Simulation summary

An ultrathin sheet of NbMoSe3Te (#31) (3 monolayers) was studied in vdW-DF-cx (remark: doubtful), where its work function φ equals 5.5 eV.
The neutral V_Se defect in Cu3PSe4 (#215) (32 atoms/cell) was studied in OFR2, where its mean density of states in a window of roughly ±0.4 eV centred on E_F equals 0.328 states/eV per atom.
The neutral S_Te defect (next to 4 Cd) in PbCd5S3Te3 (#8) (36-atom cell, μ_i = μ_i(pure element)) was studied in rMS-RPBEl (remark: doubtful: it includes the strain energy of another functional's geometry), where its formation energy E_f equals -0.1 eV.
The neutral Ca_Y defect in SrCa2YPt (#123) (30 atoms/cell) was studied in r²SCAN, where its mean density of states in a window of roughly ±0.4 eV centred on E_F equals 0.750 states/eV per atom.
Within HSE06+D3, an ultrathin sheet of Hf3Se4Te2 (#12) (1-layer) is found to have a calculated VBM–CBM gap of 0.6 eV.
The neutral Nb_Al defect (site 1 of 4) in NbMoCoAl9 (#149) (36 atoms/cell) was studied in vdW-DF-C09 (remark: doubtful), where its net magnetic moment of the simulation cell (spin only) equals 0.350 μ_B.
Within r2SCAN+SOC, CaZnHf2N4 (#63) is found to have a calculated largest energy gap near the Fermi level of 0.986 eV and a calculated E_LUMO − E_HOMO of 0.986 eV.
Within GGA-PBEsol, the neutral V_Mo defect (site 1 of 2) in Ta3Nb2Mo2P7 (#156) (42-atom cell, μ_i = μ_i(pure element)) is found to have a formation energy E_f of 3.4 eV.